{"compound": "stishovite (silica)", "space_group": "P4_2/mnm", "system": "(110) facet, film 5.9 angstroms in thickness", "method": "DFT-r2SCAN", "specific surface energy [J m-2]": 1.13, "measured": "SiO2 (phase not stated): mean surface energy = 0.287 J/m² (surface free energy in vacuo)"}
{"compound": "AgTi2 (110)", "space_group": "I4/mmm", "system": "film 16.1 angstroms in thickness", "method": "DFT (LDA)", "specific surface energy [J m-2]": 2.20}
{"compound": "In5PAs2Sb2", "space_group": "R3m", "system": "(11-20) surface, 6.7 Å film", "method": "DFT (LDA)", "remark": "doubtful: it includes the strain energy of another functional's geometry", "specific surface energy [J m-2]": 0.59}
{"compound": "merenskyite (palladium ditelluride)", "system": "(10-10) facet, film 17.7 angstroms in thickness", "method": "SevenNet-0 (machine-learned potential)", "specific surface energy [J m-2]": 0.17}
{"compound": "MoAl12", "space_group": "Im-3", "system": "(001) surface, 7.5 Å film", "method": "DFT-r2SCAN", "remark": "doubtful: it includes the strain energy of another functional's geometry", "specific surface energy [J m-2]": 1.22}
{"compound": "3C-silver (110)", "system": "film 10.0 angstroms in thickness", "method": "rev-vdW-DF2", "remark": "doubtful: it includes the strain energy of another functional's geometry", "specific surface energy [J m-2]": 1.18, "measured": "Ag (Fm-3m): mean surface energy = 1.14 J/m² (crystal-vapour)"}
{"compound": "InLaPd2 (10-10)", "space_group": "P6_3/mmc", "system": "film 8.0 angstroms in thickness", "method": "DFT-r2SCAN", "remark": "doubtful: it includes the strain energy of another functional's geometry", "specific surface energy [J m-2]": 1.31}
{"compound": "Cd5MgS5Se (10-10)", "space_group": "P31m", "system": "film 12.4 angstroms in thickness", "method": "DFT-PBEsol", "specific surface energy [J m-2]": 0.39}